DFT results

## hexagonal C1 Co1 Zr1(10$\bar{1}$0) surface [P$\bar{6}$2m, no. 189], thickness t = 20.6 Å
DFT-PBEsol results
near-Fermi-level density of states (DOS, window half-width ≈ 0.2 eV): 0.640 states/eV per atom
spin polarization near E$_{F}$: 13.97 %
largest atomic spin magnetic moment: 0.571 μ_B

## orthorhombic Mg1 Pb4 S4 Se1 [Imm2, no. 44]
DFT-HSE06 results
computed minimum direct energy gap: 1.213 eV
directionally averaged hole effective mass (harmonic mean): 0.229 m0

## orthorhombic Ag1 In5(010) surface [Cmmm, no. 65], thickness t = 19.6 Å
r²SCAN+D3(BJ) results
remark: doubtful
near-Fermi-level density of states (DOS, window half-width ≈ 0.2 eV): 0.357 states/eV per atom

## tetragonal Mg1 Sc2 Si2 [P4/mbm, no. 127], Nb-on-Sc substitution (NbSc), on 1 of 12 sublattice sites
DFT-r2SCAN results
substitutional energy: 0.98 eV

## tetragonal Al3 Ru2 [I4/mmm, no. 139]
OFR2 results
near-Fermi-level density of states (DOS, window half-width ≈ 0.4 eV): 0.324 states/eV per atom

## CaTi2Ir3 [P4/mmm], neutral Ca interstitial, 54-atom cell, from the pure elements
PET-OMat-S (machine-learned potential) results
E$_{f}$: 5.57 eV

## Ba2ZnSn [P21/m], (010) surface, 9.6 Å film
DFT-HSE06 results
electron affinity (EA): 2.28 eV

## orthorhombic Al6 Co1 Rh2 Ru3 [Cmmm, no. 65]
DFT-r2SCAN results
average distance between Rh and its 8 nearest neighbours: 2.577 Å

## orthorhombic ordered Sb$_{2}$S$_{1.5}$Se$_{1.5}$ [Pmc2$_{1}$, no. 26], isolated sheet, 2L
rev-vdW-DF2 results
remark: doubtful
valence band maximum below the vacuum level: 5.45 eV

## MnGeCl4 [C2/m]
DFT-HSE06 results
computed band gap: 3.98 eV

## Mn5Si3-type Y$_{5}$Si$_{3}$
OFR2 results
near-Fermi-level density of states (DOS, window half-width ≈ 0.4 eV): 0.619 states/eV per atom

## 2Ha-TaSe$_{2}$, Pb-on-Ta substitution (PbTa), dopant: Pb, 12.5%
r²SCAN+D3(BJ) results
remark: doubtful: the cells may differ in a second way, such as a distortion that only some of them made, so their differences needn't come from the stated change
near-Fermi-level density of states (DOS, window half-width ≈ 0.4 eV): 0.568 states/eV per atom

## tetragonal Hf2 Rh1 Ru1 [P4/mmm, no. 123]
DFT-PBEsol results
heat of formation: -0.79 eV atom⁻¹

## orthorhombic Ag1 Ru5 Sc6(001) surface [Immm, no. 71], thickness t = 6.7 Å
DFT-r2SCAN results
near-Fermi-level density of states (DOS, window half-width ≈ 0.2 eV): 0.908 states/eV per atom

## Pd4Au7 [P-1], (100) surface, 9.6 Å film
DFT-PBEsol results
surface formation energy: 1.62 J/m²

## monoclinic Cu2 Ga7 Sr3 [C2/m, no. 12]
DFT-r2SCAN results
near-Fermi-level density of states (DOS, window half-width ≈ 0.4 eV): 0.373 states/eV per atom

## tetragonal Ga3 Ti2(110) surface [P4/m, no. 83], thickness t = 13.2 Å
DFT-PBEsol results
work function: 3.83 eV

## Ca2NiCuSn4 [Amm2]
BEEF-vdW results
remark: doubtful: it includes the strain energy of another functional's geometry
heat of formation: -0.36 eV atom⁻¹

## rhombohedral Cr2 O8 Pb1 Tl2 [R$\bar{3}$m, no. 166]
DFT-HSE06 results
computed maximum gap around the Fermi energy: 3.094 eV
computed E$_{LUMO}$ − E$_{HOMO}$: 3.094 eV

## YPd6Zn5, (010) film, about 12 Å thick ({110} on the underlying tetragonal axes), with Ni for the outermost Pd
DFT-PBEsol results
near-Fermi-level density of states (DOS, window half-width ≈ 0.2 eV): 0.486 states/eV per atom

## ZrTaN3 [Pnma], (001) surface, 12.0 Å film
DFT-r2SCAN results
surface formation energy: 2.95 J/m²

## monoclinic LaS$_{2}$
DFT-PBEsol results
heat of formation: -1.94 eV atom⁻¹
measured: LaS2 (phase not stated): formation enthalpy -156.7 kcal/mol, or -2.265 eV/atom (298 K)

## tetragonal Ga4 La3 Y1 [P4/mmm, no. 123], neutral missing La atom (VLa) (14-fold site), periodic cell with 32 atoms
DFT-PBEsol results
near-Fermi-level density of states (DOS, window half-width ≈ 0.4 eV): 0.741 states/eV per atom

## tetragonal Ag1 Au1 Ca6 [I4/mmm, no. 139], neutral missing Ca atom (VCa) (13-fold site), periodic cell with 32 atoms
DFT-r2SCAN results
average nearest-neighbor outward relaxation at the defect site: -0.011 Å
maximum displacement of a host atom from its unrelaxed position: 0.610 Å